Computed values

| Compound | Space group | Case | Theory | Remark | Result | lab value |
|---|---|---|---|---|---|---|
| ordered Cs₀.₅K₁.₅S | P-4m2 | - | B1WC | - | calculated smallest direct gap 3.196 eV | - |
| RbCuC2 | P4/mmm | - | DFT-LDA | - | calculated smallest direct gap 1.779 eV | - |
| Ti₂LaKO₆ | C2/m | - | HSE | - | calculated smallest direct gap 5.153 eV | - |
| GaScCO | R-3m | - | HSE | - | calculated smallest direct gap 2.253 eV; hole mass (harmonic mean over directions) 0.306 m_e | - |
| dolomite-type BaB₂TiO₆ | - | - | r²SCANh | - | calculated smallest direct gap 3.932 eV | - |
| Al₅InSb₆ | P3m1 | - | HSE | - | calculated smallest direct gap 1.196 eV | - |
| PdSrO₃ | C2/m | -1% biaxial strain in the (010) plane | DFT-LDA | - | calculated smallest direct gap 1.579 eV | - |
| Ga₂BP₃ | I-4m2 | - | HSE12 | - | calculated smallest direct gap 1.728 eV | - |
| CuAl2Se3Br | Cm | - | r²SCAN | - | calculated smallest direct gap 1.671 eV | - |
| Tl₂Se₅ | I4/m | - | DFT-LDA | - | calculated smallest direct gap 0.695 eV | - |
| Zn₂MgSrF₈ | Cmmm | +2.4% biaxial strain in the (001) plane | HSE | - | calculated smallest direct gap 7.223 eV | - |
| PdMgO₃ | R-3 | - | DD-r²SCANH | - | calculated smallest direct gap 3.312 eV | - |
| corundum-type In₂S₃ | - | -3% biaxial strain in the (11-20) plane, other dimensions held | TASK | - | calculated smallest direct gap 2.493 eV | unstrained In2S3 (β, I41/amd): smallest direct gap 2.03 eV (300 K, optical) |
| Ta₃NaLi₂O₉ | P-3m1 | - | r²SCAN+D3(BJ)-ATM | - | calculated smallest direct gap 2.961 eV | - |
| BeK₂Rb₂AsP | R3m | - | HSE | - | calculated smallest direct gap 1.575 eV | - |
| SnSi5 | I-4m2 | -1.5% uniaxial strain along [001] | WC | doubtful: the gap is so narrow that the bands may be crossed or inverted | calculated smallest direct gap 0.158 eV | - |